First-principles data

## pristine NiSi(010) in the Pnma setting with b as the smallest lattice parameter, surface Ni atom (bonded to 5 Si, and to Zr of the adsorbate; 1.3 Å below the adsorbate-free surface's top heavy atom) beside intact adsorbed ZrCl4, adsorption density 0.89 nm⁻²
r2SCAN ΔSCF on r2SCAN+rVV10 geometries results
remark: its lab check passed, but had no case like this; the thin slab distorts; the surface is metastable, as it has a lower form; a bond of the surface opens
ΔBE(Ni 2p3/2) vs. the substrate peak: -0.47 eV
Ni 2p3/2 initial-state shift vs. the substrate line: -0.35 eV
Ni 2p3/2 final-state shift vs. the substrate line: -0.12 eV